Computed values

optB88-vdW predicts that Ba2Ca7 (#162) has a density of states within about 0.4 eV of the Fermi energy of 1.401 states/eV per atom.
PBEsol gives Cu substituting for Au (next to 3 Au and 4 In) in Au3In4Bi3 (P3m1) (1 in 9) a ΔE_sub of 0.37 eV.
r2SCAN gives Al4RuTaTi2 (#25) a unit cell dimension a of 3.875 Å, a b-axis lattice constant of 3.969 Å and a c-axis lattice parameter of 8.109 Å.
SCAN gives Cd2K2Rb2SiSn (#38) a volume per atom of 37.0 Å³/atom.
LDA gives In3Zn2(100) surface (#127) (slab thickness = 7.2 Å) (remark: doubtful) a workfunction of 4.25 eV.
HSE06 gives substitutional Li on the Zn site in Ag2SnZn2 (#127) (site fraction 1/12) a density of states within about 0.4 eV of the Fermi energy of 0.249 states/eV per atom.
PBEsol gives Sc substituting for Rh in Rh (Fm-3m) (1 in 27) a ΔE_sub of -2.01 eV.
r2SCAN predicts that neutral Mg on the Si site (4-fold site) in Au4Ba2MgSi3 (#115) (40-atom simulation cell) has an average outward displacement of the defect's nearest neighbors of 0.149 Å and a max. displacement of host atoms of 0.149 Å.
LAK gives Ge2Hf3PZr3 (#189) (remark: doubtful: it includes the strain energy of another functional's geometry) a formation enthalpy of -0.86 eV atom⁻¹.
HSE06 gives lacunar spinel GeSe8V4 a net spin moment of 0.46 μB/atom.
r2SCAN predicts that MoNNb(11-20) surface (#156) (slab thickness = 6.2 Å) has a density of states within about 0.2 eV of the Fermi energy of 0.534 states/eV per atom.
r2SCAN predicts that neutral interstitial Ga in Co2GaHf (#194) (32-atom simulation cell) (remark: doubtful) has a near-EF spin polarization of -12.19 % and a maximum site-projected spin moment of 1.413 Bohr magnetons.
HSE06+D3 predicts that a freestanding sheet of Br2CY2 (#166) (2-layer) has an ionization energy of 6.20 eV.
PBEsol predicts that a thin (11-20)-oriented layer of AlAuTi (~11 Å thick) has a unit cell dimension a of 2.965 Å, a b-axis lattice constant of 7.540 Å, an average nearest-neighbor distance ⟨dNN⟩ of 2.622 Å and a geometric thickness (center to center of the outermost atoms) of 9.045 Å.
r2SCAN+D3(BJ) predicts that the (10-10) surface of CaCu2Al (R-3m) (12.1 Å film) has a surface energy per unit area of 1.63 J/m².
r2SCAN-L gives neutral Ta on the Mo site (site 5 of 5) in Mo14TaW (#123) (32-atom simulation cell) a density of states within about 0.4 eV of the Fermi energy of 0.557 states/eV per atom.